DFT results

When a (010) slab of TiWB2 (Pmc21) (9.0 Å thick film) is calculated with DFT (PBEsol), the work function φ is 4.56 eV.